DFT-HSE06 predicts that a slab cut parallel to the (110) plane of barium yttrium niobate (around 9 angstroms thick, outermost oxygen swapped out for selenium) (remark: doubtful: this k-mesh is coarse for a metal) has an E_vac − E_F of 4.1 eV.
r²SCAN+rVV10 gives a (010)-oriented surface of ordered In₀.₇₅Al₀.₂₅P (Cm) (10.3 Å thick) (remark: doubtful: it includes the strain energy of another functional's geometry) a surface energy per unit area of 0.9 J m⁻².
PBE+D3(BJ) predicts that ordered InS₀.₅Se₀.₅ (Cm) has a maximum zone-centre phonon frequency ω_max of the modelled cell of 282.5 cm^-1.
DFT-r2SCAN gives Co₂PtNiSi₄ (Pm) a mean density of states in a window of roughly ±0.4 eV centred on E_F of 0.236 states/eV per atom.
DFT-PBE predicts that TiPtSe2Te2 (P3m1) (remark: doubtful: it includes the strain energy of another functional's geometry) has a ΔE_f of -0.6 eV atom⁻¹.
DFT-r2SCAN gives a (112̄0)-oriented surface of TaGe₂Sb (R3m) (5.5 Å thick) a calculated electronic band gap of 0.0 eV.
MACE-MPA-0 (machine-learned potential) gives a neutral S vacancy (site 1 of 8) in VW2NbS8 (P3m1) (36-atom cell, from the pure elements) (remark: doubtful: it includes the strain energy of another functional's geometry) a defect formation energy of 2.9 eV.
DFT-PBE predicts that YGaSc₂Al₂N₆ (C2) has an energy relative to the composition-weighted average of YScAlN₃ and GaScAlN₃ in their Imm2 forms of 6.843 meV per atom.
LAK predicts that S substituting for B in hexagonal ReB2 (P63/mmc) (1 in 16) has a mean density of states in a window of roughly ±0.4 eV centred on E_F of 0.148 states/eV per atom.
PBE+D3(BJ) gives Na₅CuSb₂ (R3̄m) a calculated electronic band gap of 0.4 eV.
PBE+D3(BJ) predicts that a nanosheet of BiSbTe₃ (R3m) (1-layer) has a cleavage energy E_cl of 0.5 J m⁻².
PBE+D3(BJ) gives trigonal Te (P3221) (under +1% of biaxial strain in the (0001) plane) a unit-cell parameter a of 4.353 Å and a lattice constant c of 5.899 Å. When unstrained Te (α, P3121) is measured, a = 4.45, c = 5.93 Å.
DFT-PBEsol gives Pb₆TeSe₂S₃ (C2/m) an energy relative to the composition-weighted average of Pb₂TeS and Pb₂SeS in their R3̄m forms of 6.934 meV per atom.
optB86b-vdW predicts that Co₄Pd₃ (C2/m) has a mean density of states in a window of roughly ±0.2 eV centred on E_F of 0.952 states/eV per atom, a spin polarization near E_F of -70.06 % and a highest spin magnetic moment among all atomic sites of 1.788 μB.
DFT-PBE predicts that rock-salt ZrN (Fm-3m) has a unit-cell parameter a of 4.594 Å, a density ρ of 7.210 g/cc, a mean NN distance of 2.297 Å and a minimum atomic pair distance r_min of 2.297 Å. As measured, ZrN (Fm-3m) has a = 4.577 Å (fcc) and a density of 7.09 g/cm³ (cubic, 298 K).
rev-vdW-DF2 predicts that a nanosheet of ordered Hf₀.₂₅Zr₀.₇₅Se₂ (P3̄m1) (2 monolayers) has an E_vac − E_CBM of 5.4 eV.